Computed values

Compound, Space group, System, Functional, Result
Mn2B3, "Cmcm, #63", moments aligned ferromagnetically, PBEsol, bulk modulus B 285 GPa
NiIr7, I4/mmm, on the lattice of NiCu7, optB86b-vdW, electronic DOS in a window of about ±0.2 eV centered on the Fermi energy 0.900 states/eV per atom
Sn3Ge5, "P-43m, #215", -, r2SCAN, mass per unit volume 5.475 g/cm3; average nearest-neighbor distance ⟨d_NN⟩ 2.559 Å; lattice parameter a 6.020 Å; average Sn-site bond length (4 nearest neighbors) 2.640 Å
Mn2RuAuSb2, P-4m2, -, MACE-MPA-0 (machine-learned potential), ΔH_f 0.0 eV/atom